Calculated properties

formula & symmetry & system & method & remark & ionization energy [eV] \\
\hline
AlIn$_{2}$P$_{2}$As & P3m1, trigonal & (11$\bar{2}$0)-oriented surface, 4.2 Å thick film & HSE06@PBE & - & 5.93 \\
ordered Hf$_{0.5}$Zr$_{0.5}$S$_{2}$ & P2/m, monoclinic & 2D slab, 2L & PBEsol & - & 6.34 \\
Mo$_{2}$WS$_{6}$ & Cm, monoclinic & 2D slab, 2L & optB88-vdW & doubtful & 5.49 \\
ZrSSe & P3m1 & sheet, 5 layers & r2SCAN+D3(BJ) & doubtful & 5.96 \\